First-principles data

| formula | symmetry | case | theory | remark | result |
|---|---|---|---|---|---|
| one sodium atom on an unsupported, defect-free hexagonal bilayer of SiO2 | - | - | r2SCAN+rVV10 | not checked against measurements | barrier to pass through the sheet from where it lands 0.70 eV |
| vacancy-compensated Sc-doped Pca2₁ Hf0.5Zr0.5O2, Sc on 6.25% of cation sites and vacancies on 1.56% of O sites | - | (001) layer strained biaxially by +2%, random alloy modelled by a single Hf15Zr15Sc2O63 SQS, no domain walls, long axis as 1 and polarization direction as 3, fluorite taken as the nonpolar reference | GGA-PBEsol | not checked against measurements | elastic constant C11 260 GPa; elastic constant C22 349 GPa; elastic constant C33 341 GPa; elastic constant C23 108 GPa; elastic constant C13 78 GPa; elastic constant C12 82 GPa |
| wurtzite GaN with B on 4.17% of the cation sites | - | (0001) film at -3% biaxial strain, one quasi-random Ga46B2N48 cell, uniform polarization reversal through the layered hexagonal structure | r2SCAN+rVV10 | - | volume per cation site (at the transition state) 23.90 Å³; c/a ratio (at the transition state) 1.934; calculated band gap (at the transition state) 2.1 eV |
| amorphous gallium zinc oxide with an atomic Ga:Zn ratio of 1:5 | - | O atom (bonded to 4 Zn; 3.01 Å from the defect) at an O vacancy (charge 0; the missing O was bonded to 1 Ga and 3 Zn; nearest metals Zn at 1.3 Å, Zn at 1.6 Å, Zn at 1.8 Å, Ga at 2.3 Å and Zn at 3.3 Å) | HSE06 on r2SCAN geometries | such values missed their lab check; a learned potential made the glass | quadrupole coupling C_Q of ¹⁷O 1.77 MHz |
| N-for-O substitution at a (011)-plane 90° domain wall with head-to-tail polarization in the Pca2_1 phase of HfO2 | - | a twin that exchanges b and c, by the operation (a,c,b), charge -1, defect at (0.25, 0.75, 0.75) of the non-polar parent's cell, 3-fold O site, one defect per 74 Å² of wall | PBEsol on r2SCAN+rVV10 geometries | not checked against measurements; the periodic cell distorts the wall's potential step; uncorrected for its images' field, which can attract the wall | size of its energy difference between the two domains 0.001 eV |
| monoclinic HfO2 | P21/c | interstitial Ta, net spin 1 μB at charge -2 and 0 μB at charge -3 | DD-r2SCAN + one-dimensional multiphonon theory with HSE06 coupling | one charge is never the lowest (negative U); the carrier changes its orbital on the way; such values missed their lab check badly, and real capture can be far faster | direct multiphonon capture cross-section at 300 K (electron capture at charge -2) 9.1e-21 cm² |
| adsorbed cyclo-CH2CH2CH2CH2CH2CH2CH2CH2 on the (111) surface of copper | - | - | detailed balance with unit sticking on r2SCAN+rVV10//rev-vdW-DF2 | the same calculation in rev-vdW-DF2 missed its lab check on binding energies | log10 of the desorption rate constant in s⁻¹ (200 °C) 8.1; log10 of the desorption rate constant in s⁻¹ (300 °C) 9.5; log10 of the desorption rate constant in s⁻¹ (400 °C) 10.4 |
| InAl7N8 | Cm | Al-site Ni, ordered-alloy cell, site 2a, N coordination number 4, mean interatomic distance to these N atoms 1.91 Å | HSE | this method missed its lab check | highest stable charge 1 e |